Calculated properties

At the DFT (r2SCAN) level, NbV2Sn (P4/mmm) shows a formation energy of -0.11 eV atom⁻¹.